Simulation summary

[r2SCAN] Cl3 Cu1 Rb1 in I4/mcm: density = 3.46 g/cm³, cohesive energy = 3.09 eV/atom
[r2SCAN+rVV10] Sb2 Se2 Te1 in Pm: density = 5.81 g/cm³, energy above competing phases = 19 meV/atom, cohesive energy = 2.92 eV/atom
[PBE] ilmenite-type MnSnO₃: density = 5.94 g/cm³, energy above competing phases = 87 meV/atom, cohesive energy = 4.77 eV/atom
[PBE] Ge1 Hf1 Ir1 Li1 in F4̄3m: density = 12.18 g/cm³, energy above competing phases = -39 meV/atom, cohesive energy = 5.50 eV/atom